Computed values

According to r2SCAN+SOC, In5S5Br (space group Pmn21, orthorhombic) has a valence spin splitting of 12 meV and a conduction spin splitting of 14 meV.
According to r2SCAN+SOC, BaSi(AsO4)2 (space group C2/m, monoclinic) has a valence spin splitting of 0.00 meV, a valence spin splitting coefficient α of 0.00 eV Å, a conduction spin splitting of 0.00 meV and a conduction spin splitting coefficient α of 0.00 eV Å.
At the r2SCAN+SOC level, CdSn2Br6 (space group R-3m, rhombohedral) shows a valence spin splitting of 0.00 meV, a valence spin splitting coefficient α of 0.00 eV Å, a conduction spin splitting of 0.00 meV and a conduction spin splitting coefficient α of 0.00 eV Å.
At the r2SCAN+SOC level, KHg2AlBr4 (space group P1, triclinic) shows a valence spin splitting of 0.00 meV, a valence spin splitting coefficient α of 0.08 eV Å, a conduction spin splitting of 93 meV and a conduction spin splitting coefficient α of 0.38 eV Å.